Computed values

rev-vdW-DF2 on r2SCAN+rVV10 geometries run on single Zr atom on free-standing monolayer 1H-MoTe2 with one Te of the top layer substituted by O (remark: not checked against measurements; assumes that the spin changes freely; at its deepest site the atom has taken the place of one Mo, which it pushed off) finished: barrier to pass through the sheet from its deepest site = 4.13 eV
r2SCAN+rVV10 run on single Pt atom on unsupported pristine trigonal-prismatic (1H) monolayer WSe2 at 6% equibiaxial tensile strain (remark: not checked against measurements) finished: barrier to pass through the sheet from its deepest site = 1.30 eV
r2SCAN+rVV10 run on one scandium atom on free-standing monolayer 1H-MoTe2 with one molybdenum vacancy (remark: not checked against measurements; leaving the opening costs more) finished: barrier to pass through the sheet from its deepest site = 4.53 eV
rev-vdW-DF2 on r2SCAN+rVV10 geometries run on single Nb atom on free-standing monolayer 1H-MoTe2 with one Te of the top layer substituted by O (remark: not checked against measurements; the top is a crossing of two electronic states; assumes that the spin changes freely) finished: barrier to pass through the sheet from its deepest site = 4.10 eV
RPBE on r2SCAN+rVV10 geometries run on Sc adatom on free-standing 1H-WSe2 monolayer with a WSe_6 vacancy, one W removed with all six nearest Se (remark: not checked against measurements; the empty opening is metastable; leaving the opening costs more) finished: barrier to pass through the sheet from its deepest site = 0.50 eV
rev-vdW-DF2 on r2SCAN+rVV10 geometries run on single Nb atom on freestanding 1T-PtS2 monolayer with two S vacancies at nearest sites on opposite faces (remark: not checked against measurements; may not be converged; the empty opening is metastable; at its deepest site the atom has taken the place of one Pt, which it pushed off; a lower state that displaces an atom of the sheet isn't counted) finished: barrier to pass through the sheet from its deepest site = 1.70 eV
HSE06+rVV10 on r2SCAN+rVV10 geometries run on single Nb atom on free-standing monolayer 1H-WSe2 with one Se of the top layer substituted by O (remark: not checked against measurements; the highest hop lies on one face, not in the crossing; assumes that the spin changes freely; at its deepest site the atom has taken the place of one W, which it pushed off; a lower state that displaces an atom of the sheet isn't counted) finished: barrier to pass through the sheet from its deepest site = 2.02 eV
RPBE on r2SCAN+rVV10 geometries run on single niobium adatom on suspended monolayer SnS2 (1T polytype) without defects (remark: not checked against measurements; may not be converged; assumes that the spin changes freely; a lower state that displaces an atom of the sheet isn't counted) finished: barrier to pass through the sheet from its deepest site = 1.43 eV